ZnPt4Sr2Ge3 in P-4m2
functional: r2SCAN
Sr 4d projected DOS at the Fermi level (states/eV per Sr atom): 0.47
Pt 5d projected DOS at the Fermi level (states/eV per Pt atom): 0.37
Zn 3d projected DOS at the Fermi level (states/eV per Zn atom): 0.012
Ge 4s projected DOS at the Fermi level (states/eV per Ge atom): 0.059
Ge 4p projected DOS at the Fermi level (states/eV per Ge atom): 0.60

Na2Pb3ThS6 in C2/m
functional: r2SCAN+rVV10 shifted to the HSE06 gap
n∞: 2.70
high-frequency dielectric constant: 7.29
refractive index at 589 nm: 2.93
Δn (long-wavelength limit): 0.108
birefringence at 589 nm: 0.140
energy at which direct absorption first reaches 1 per micrometre: 3.11 eV

Zr2AsSe6 in C2/m
functional: r2SCAN+rVV10
zz component of the Zr electric-field-gradient tensor in its principal axis system: -2.01 ×10²¹ V/m²
electric field gradient asymmetry η at the zirconium nucleus: 0.28
magnitude of the Zr quadrupole coupling constant: 8.53 MHz
position of the highest-frequency peak in the zirconium NQR spectrum: 2.52 MHz
zz component of the As electric-field-gradient tensor in its principal axis system: 4.33 ×10²¹ V/m²
electric field gradient asymmetry η at the arsenic nucleus: 0.13

Rb2Hg2Bi in Immm
functional: r2SCAN+rVV10
wavelength of the dip in reflectivity: 450 nm
reflectivity at the dip: 40 %